Simulation summary

DFT (r2SCAN) run on CsCd₃Sn₂ (C2/m), (001) surface plane (remark: on (001), O next to Cs, H to Cs and Sn) finished: ΔE‡_diss(H₂O*, r²SCAN) = 0.99 eV, r2SCAN H₂O(g) dissociative chemisorption barrier = 0.41 eV, r2SCAN transition-state energy for H₂O dissociation = 0.407 eV
DFT (r2SCAN) run on HfNb6Mo2 (C2/m), (310) surface (remark: on (310), O nearest to Hf and Nb, H to Mo) finished: ΔE‡_diss(H₂O*, r²SCAN) = 0.22 eV, r2SCAN transition-state energy for H₂O dissociation = -0.607 eV
DFT (r2SCAN) run on InSn₆Te₈ (R3̄), (0001) surface plane (remark: on (0001), O next to Sn, H to Te) finished: ΔE‡_diss(H₂O*, r²SCAN) = 0.66 eV, r2SCAN H₂O(g) dissociative chemisorption barrier = 0.38 eV, energy of dissociatively adsorbed H₂O with adjacent fragments, using the r²SCAN functional = 0.36 eV, r2SCAN transition-state energy for H₂O dissociation = 0.383 eV
DFT (r2SCAN) run on Zr₄GaN₂ (Cmcm), (130) surface plane (remark: on (130), next to Zr) finished: ΔE‡_diss(H₂O*, r²SCAN) = 0.19 eV, energy of dissociatively adsorbed H₂O with adjacent fragments, using the r²SCAN functional = -2.91 eV, r2SCAN transition-state energy for H₂O dissociation = -0.703 eV
DFT (r2SCAN) run on Nb2RuB2 (P4/mnc), (101) surface (remark: on (101), O next to Nb, H to Nb and Ru) finished: ΔE‡_diss(H₂O*, r²SCAN) = 0.40 eV, energy of dissociatively adsorbed H₂O with adjacent fragments, using the r²SCAN functional = -1.93 eV, r2SCAN transition-state energy for H₂O dissociation = -0.592 eV
DFT (r2SCAN) run on TaCo (R3̄m), (0001) surface plane (remark: on the TaCo side of (0001), O next to Ta, H to Co and Ta) finished: ΔE‡_diss(H₂O*, r²SCAN) = 0.40 eV, energy of dissociatively adsorbed H₂O with adjacent fragments, using the r²SCAN functional = -2.53 eV, r2SCAN transition-state energy for H₂O dissociation = -0.634 eV
DFT (r2SCAN) run on Y₃AsS₂ (P3̄m1), (011̄2) surface plane (remark: on (01−12), O next to Y, H to As and Y) finished: ΔE‡_diss(H₂O*, r²SCAN) = 0.81 eV, r2SCAN transition-state energy for H₂O dissociation = -0.045 eV
DFT (r2SCAN) run on Ti₆PtBi (Pm3̄), (100) surface plane (remark: on the Ti side of (100), O next to Ti, H to Pt and Ti) finished: ΔE‡_diss(H₂O*, r²SCAN) = 0.21 eV, energy of dissociatively adsorbed H₂O with adjacent fragments, using the r²SCAN functional = -3.02 eV, r2SCAN transition-state energy for H₂O dissociation = -0.843 eV
DFT (r2SCAN) run on Cu3SbSe4 (I-42m), (102) surface (remark: on (102), O next to Cu, H to Se) finished: ΔE‡_diss(H₂O*, r²SCAN) = 1.62 eV, r2SCAN H₂O(g) dissociative chemisorption barrier = 1.17 eV, energy of dissociatively adsorbed H₂O with adjacent fragments, using the r²SCAN functional = 1.00 eV, r2SCAN transition-state energy for H₂O dissociation = 1.167 eV
DFT (r2SCAN) run on TiIrSi (Pnma), (210) surface plane (remark: on (210), O next to Ti, H to Ir and Ti) finished: ΔE‡_diss(H₂O*, r²SCAN) = 0.51 eV, energy of dissociatively adsorbed H₂O with adjacent fragments, using the r²SCAN functional = -1.92 eV, r2SCAN transition-state energy for H₂O dissociation = -0.514 eV
DFT (r2SCAN) run on ZrAl3-type Pd3Tl (I4/mmm), (114) surface (remark: on (114), next to Pd) finished: ΔE‡_diss(H₂O*, r²SCAN) = 1.20 eV, r2SCAN H₂O(g) dissociative chemisorption barrier = 0.81 eV, energy of dissociatively adsorbed H₂O with adjacent fragments, using the r²SCAN functional = 0.30 eV, r2SCAN transition-state energy for H₂O dissociation = 0.814 eV
DFT (r2SCAN) run on Mn₂Zn₅Ga (Pbam), (201) surface plane (remark: on (201), O next to Mn, H to Mn and Zn) finished: ΔE‡_diss(H₂O*, r²SCAN) = 1.14 eV, r2SCAN H₂O(g) dissociative chemisorption barrier = 0.77 eV, r2SCAN transition-state energy for H₂O dissociation = 0.768 eV
DFT (r2SCAN) run on stannite Cu2HgSiTe4 (I-42m), (102) surface (remark: on (102), O next to Si, H to Te) finished: ΔE‡_diss(H₂O*, r²SCAN) = 0.59 eV, r2SCAN transition-state energy for H₂O dissociation = -0.16 eV, energy of dissociatively adsorbed H₂O with adjacent fragments, using the r²SCAN functional = -0.99 eV
DFT (r2SCAN) run on Ti₂Ta₂C₃ (C2/m), (001) surface plane (remark: on (001), next to Ti) finished: ΔE‡_diss(H₂O*, r²SCAN) = 0.13 eV, r2SCAN transition-state energy for H₂O dissociation = -0.944 eV
DFT (r2SCAN) run on Ni₂AuAl (P4/mmm), (110) surface plane (remark: on (110), O next to Al, H to Al and Ni) finished: ΔE‡_diss(H₂O*, r²SCAN) = 0.46 eV, r2SCAN transition-state energy for H₂O dissociation = -0.111 eV
DFT (r2SCAN) run on NiPdSi₂ (Pmc2₁), (110) surface plane (remark: on (110), nearest to Si) finished: ΔE‡_diss(H₂O*, r²SCAN) = 0.33 eV, energy of dissociatively adsorbed H₂O with adjacent fragments, using the r²SCAN functional = -2.14 eV, r2SCAN transition-state energy for H₂O dissociation = -0.156 eV
DFT (r2SCAN) run on W₄Mo (I4/m), (310) surface plane (remark: on (310), O next to Mo and W, H to Mo) finished: ΔE‡_diss(H₂O*, r²SCAN) = 0.44 eV, r2SCAN transition-state energy for H₂O dissociation = -0.241 eV
DFT (r2SCAN) run on ScZrN₂ (P4/mmm), (110) surface plane (remark: on (110), O next to Zr, H to N and Zr) finished: ΔE‡_diss(H₂O*, r²SCAN) = 0.12 eV, r2SCAN transition-state energy for H₂O dissociation = -0.517 eV
DFT (r2SCAN) run on C14 Ta₂Ni₃Si, (0001) surface plane (remark: on the Ta side of (0001), next to Ta) finished: ΔE‡_diss(H₂O*, r²SCAN) = 0.49 eV, r2SCAN transition-state energy for H₂O dissociation = -0.612 eV, energy of dissociatively adsorbed H₂O with adjacent fragments, using the r²SCAN functional = -2.16 eV
DFT (r2SCAN) run on Zr₅ZnPb₃ (P6₃/mcm), (101̄0) surface plane (remark: on (10−10), O next to Zr, H to Pb and Zr) finished: ΔE‡_diss(H₂O*, r²SCAN) = 0.47 eV, r2SCAN transition-state energy for H₂O dissociation = -0.455 eV
DFT (r2SCAN) run on MnGe₂ (I4/mcm), (101) surface plane (remark: on (101), O next to Mn, H to Ge and Mn) finished: ΔE‡_diss(H₂O*, r²SCAN) = 1.08 eV, r2SCAN H₂O(g) dissociative chemisorption barrier = 0.57 eV, r2SCAN transition-state energy for H₂O dissociation = 0.574 eV
DFT (r2SCAN) run on MgIn3 (Pm-3m), (111) surface (remark: on (111), O next to Mg, H to In) finished: ΔE‡_diss(H₂O*, r²SCAN) = 1.12 eV, r2SCAN H₂O(g) dissociative chemisorption barrier = 0.50 eV, r2SCAN transition-state energy for H₂O dissociation = 0.504 eV
DFT (r2SCAN) run on HfNbC₂ (R3̄m), (101̄4) surface plane (remark: on (10−14), O next to Hf, H to C and Hf) finished: ΔE‡_diss(H₂O*, r²SCAN) = 0.36 eV, r2SCAN transition-state energy for H₂O dissociation = -0.399 eV
DFT (r2SCAN) run on ZrGa2 (Cmmm), (010) surface (remark: on (010), O next to Zr, H to Ga and Zr) finished: ΔE‡_diss(H₂O*, r²SCAN) = 0.91 eV, r2SCAN H₂O(g) dissociative chemisorption barrier = 0.11 eV, energy of dissociatively adsorbed H₂O with adjacent fragments, using the r²SCAN functional = -0.99 eV, r2SCAN transition-state energy for H₂O dissociation = 0.113 eV
DFT (r2SCAN) run on Ta₃Zn₃C (Fd3̄m), (111) surface plane (remark: on the Zn side of (111), next to Ta) finished: ΔE‡_diss(H₂O*, r²SCAN) = 0.40 eV, r2SCAN transition-state energy for H₂O dissociation = -0.59 eV
DFT (r2SCAN) run on Hf₄Fe₄Ge₇ (I4/mmm), (110) surface plane (remark: on the HfGe2 side of (110), nearest to Hf) finished: ΔE‡_diss(H₂O*, r²SCAN) = 0.60 eV
DFT (r2SCAN) run on Na₁₅Sn₄ (I4̄3d), (110) surface plane (remark: on the second side of (110), O next to Na, H to Na and Sn) finished: ΔE‡_diss(H₂O*, r²SCAN) = 0.26 eV, r2SCAN transition-state energy for H₂O dissociation = -0.578 eV
DFT (r2SCAN) run on NiAs-type CuSn (P6₃/mmc), (112̄2) surface plane (remark: on (11−22), nearest to Cu and Sn) finished: ΔE‡_diss(H₂O*, r²SCAN) = 1.22 eV, r2SCAN H₂O(g) dissociative chemisorption barrier = 0.87 eV, energy of dissociatively adsorbed H₂O with adjacent fragments, using the r²SCAN functional = 0.27 eV, r2SCAN transition-state energy for H₂O dissociation = 0.871 eV
DFT (r2SCAN) run on Ir₄CuB₃ (Pmmm), (001) surface plane (remark: on the Ir side of (001), next to Ir) finished: ΔE‡_diss(H₂O*, r²SCAN) = 0.70 eV, r2SCAN H₂O(g) dissociative chemisorption barrier = 0.16 eV, energy of dissociatively adsorbed H₂O with adjacent fragments, using the r²SCAN functional = -0.52 eV, r2SCAN transition-state energy for H₂O dissociation = 0.165 eV
DFT (r2SCAN) run on V (Pm-3n), (100) surface (remark: on (100)) finished: ΔE‡_diss(H₂O*, r²SCAN) = 0.23 eV, r2SCAN transition-state energy for H₂O dissociation = -0.795 eV, energy of dissociatively adsorbed H₂O with adjacent fragments, using the r²SCAN functional = -3.21 eV
DFT (r2SCAN) run on antiperovskite Ti₃AlN, (100) surface plane (remark: on the TiAl side of (100), next to Ti) finished: ΔE‡_diss(H₂O*, r²SCAN) = 0.63 eV, r2SCAN transition-state energy for H₂O dissociation = -0.312 eV
DFT (r2SCAN) run on TiIr (Cmmm), (110) surface (remark: on (110), O next to Ti, H to Ir and Ti) finished: ΔE‡_diss(H₂O*, r²SCAN) = 0.22 eV, energy of dissociatively adsorbed H₂O with adjacent fragments, using the r²SCAN functional = -1.93 eV, r2SCAN transition-state energy for H₂O dissociation = -0.726 eV